Simulation summary

With PBE+U, we obtain for monoclinic GdSBr in P2₁/c, No. 14 a formation enthalpy of -2.32 eV/atom.

Calculations on Ti3TaNb2C6 in P-6m2 with PET-OMat-S (machine-learned potential) yield a formation enthalpy of 0.00 eV/atom.

Calculations on hexagonal B₄N₃Sb in P6̄m2, No. 187 with r2SCAN+D3(BJ) yield a formation enthalpy of 1.16 eV/atom.

With optB88-vdW, we obtain for orthorhombic CoRu in Cmcm, No. 63 (remark: doubtful: it includes the strain energy of another functional's geometry) a formation enthalpy of 0.14 eV/atom.

With PBE, we obtain for Mg5Zn3S8 in R3m a formation enthalpy of -1.01 eV/atom.

Calculations on trigonal NbWCO in P3m1, No. 156 with PBEsol yield a formation enthalpy of -0.56 eV/atom.

Calculations on trigonal WReSeTe₃ in P3m1, No. 156 with vdW-DF (remark: doubtful: it includes the strain energy of another functional's geometry) yield a formation enthalpy of 0.26 eV/atom.

Calculations on trigonal NaBaCrF₆ in P3̄1c, No. 163 with PBE+U yield a formation enthalpy of -3.49 eV/atom.

With r2SCAN+rVV10, we obtain for Fe2TeO6 in P42/mnm (spins ferromagnetic) (remark: doubtful: it includes the strain energy of another functional's geometry) a formation enthalpy of -1.30 eV/atom.

Calculations on trigonal ordered InP₀.₂₅As₀.₅Sb₀.₂₅ in P3m1, No. 156 with revPBE+D3(BJ) (remark: doubtful: it includes the strain energy of another functional's geometry) yield a formation enthalpy of -0.04 eV/atom.

Calculations on hexagonal Mn₂CoFeGe₂ in P6̄m2, No. 187 with MACE-MPA-0 (machine-learned potential) yield a formation enthalpy of -0.17 eV/atom.

With optB86b-vdW, we obtain for tetragonal ordered Sn₀.₀₆₂₅Ge₀.₀₆₂₅Si₀.₈₇₅ in P4̄2m, No. 111 (remark: doubtful: it includes the strain energy of another functional's geometry) a formation enthalpy of 0.05 eV/atom.

With PBEsol, we obtain for NiW in Pmm2 a formation enthalpy of 0.08 eV/atom.

With PBE, we obtain for YGaS2H2 in Pmm2 (remark: doubtful: it includes the strain energy of another functional's geometry) a formation enthalpy of -0.54 eV/atom.

With r2SCAN, we obtain for YAl3N4 in Pm-3m a formation enthalpy of -1.09 eV/atom.

Calculations on CdZn2In2O6 in R3m with SevenNet-l3i5 (machine-learned potential) yield a formation enthalpy of -1.36 eV/atom.

Calculations on monoclinic Ru₃IrO₈ in P2/m, No. 10 with PBE yield a formation enthalpy of -1.00 eV/atom.

With PBE, we obtain for rhombohedral YSc₂GaN₄ in R3m, No. 160 a formation enthalpy of -1.32 eV/atom.

Calculations on PdNiSn2 in Pmn21 with PBEsol yield a formation enthalpy of -0.39 eV/atom.

With BLYP, we obtain for orthorhombic NbV₂Si₆ in C222, No. 21 (remark: doubtful: it includes the strain energy of another functional's geometry) a formation enthalpy of -0.12 eV/atom.

With PBE, we obtain for rhombohedral WNb₂Mo₃Co₇ in R3m, No. 160 (remark: doubtful) a formation enthalpy of -0.08 eV/atom.

Calculations on cubic CuAl in Pm3̄m, No. 221 with PBE yield a formation enthalpy of -0.15 eV/atom. In experiments on CuAl (η2, C2/m), the formation enthalpy is -39.9 kJ/mol.

Calculations on LiNaIn2Se4 in I-4 with MACE-MPA-0+D3(BJ) (machine-learned potential) yield a formation enthalpy of -0.84 eV/atom.

With PBE+D3(BJ), we obtain for hexagonal VReS₂Te₂ in P6̄m2, No. 187 a formation enthalpy of -0.42 eV/atom.

With PBE, we obtain for orthorhombic BaSnO₂ in Cmc2₁, No. 36 (remark: doubtful: it includes the strain energy of another functional's geometry) a formation enthalpy of -1.83 eV/atom.

With SevenNet-l3i5 (machine-learned potential), we obtain for trigonal ordered Cd₀.₅Hg₀.₅Te in P3m1, No. 156 a formation enthalpy of -0.32 eV/atom.

With PET-OMAD-S (machine-learned potential), we obtain for GaAlSb2 in Cm a formation enthalpy of 0.03 eV/atom.

Calculations on orthorhombic ordered In₀.₇₅Al₀.₂₅P₀.₇₅As₀.₂₅ in Pmmm, No. 47 with PBE yield a formation enthalpy of -0.05 eV/atom.

With MACE-MPA-0+D3(BJ) (machine-learned potential), we obtain for Al6P3As2Sb in Cm a formation enthalpy of -0.42 eV/atom.

Calculations on SiGe3 in P3m1 with PET-MAD-S 1.6 (machine-learned potential) yield a formation enthalpy of 0.01 eV/atom.

With PBE, we obtain for orthorhombic CoIrGeSi in Pmm2, No. 25 a formation enthalpy of -0.24 eV/atom.

With RPBE, we obtain for rhombohedral NbTe₂ in R3m, No. 160 (remark: doubtful: it includes the strain energy of another functional's geometry) a formation enthalpy of -0.42 eV/atom.